| Formula | System | Method | Remark | Result |
|---|---|---|---|---|
| clean TiN(100) | surface Ti atom (bonded to 5 N, and to C of the adsorbate; 0.1 Å below the adsorbate-free surface's top heavy atom) beside intact adsorbed CF2, adsorbed at an areal density of 0.86/nm² | r2SCAN ΔSCF on r2SCAN+rVV10 geometries | its lab check passed, but had no case like this | core-level Ti 2p3/2 binding-energy shift (relative to the substrate's own line) 0.12 eV; initial-state part of the Ti 2p3/2 shift (relative to the substrate's own line) 0.04 eV; final-state (screening) part of the Ti 2p3/2 shift (relative to the substrate's own line) 0.08 eV |
| (001)-oriented anatase TiO2 after surface hydroxylation (4.7 × 10¹⁴ terminal OH groups/cm²) | surface Ti atom (bonded to 5 O, and to F of the adsorbate; 1.6 Å below the adsorbate-free surface's top heavy atom; one of 2 alike) beside intact adsorbed ClF3, adsorbed at an areal density of 0.78/nm² | HSE06 ΔSCF on r2SCAN+rVV10 geometries | its lab check passed, but had no case like this; the real surface's full reconstruction is left out; partly dissociated, with a bond stretched by over 18%; less sure for a transition metal in a compound | core-level Ti 2p3/2 binding-energy shift (relative to the substrate's own line) 0.10 eV |
| bare TiSi2 (001) substrate (C54 phase) | surface Ti atom (bonded to 8 Si, and to O and C of the adsorbate; level with the adsorbate-free surface's top heavy atom) beside reacted W(CO)6 (split into C6O5W (on Si and Ti) and O (on Si and Ti)), adsorbed at an areal density of 0.64/nm² | r2SCAN ΔSCF on r2SCAN+rVV10 geometries | its lab check passed, but had no case like this; the thin slab distorts; the surface is metastable, as it has a lower form; other products may be lower | core-level Ti 2p3/2 binding-energy shift (relative to the substrate's own line) 0.68 eV; initial-state part of the Ti 2p3/2 shift (relative to the substrate's own line) 1.08 eV; final-state (screening) part of the Ti 2p3/2 shift (relative to the substrate's own line) -0.40 eV |